{"formula": "Ca2Au7Ga2", "sg": "C2/m", "xc": "r2SCAN", "Ca-3d N(EF) per eV per Ca atom": 0.33, "Au-5d N(EF) per eV per Au atom": 0.077, "Ga-4s N(EF) per eV per Ga atom": 0.079, "Ga-4p N(EF) per eV per Ga atom": 0.53}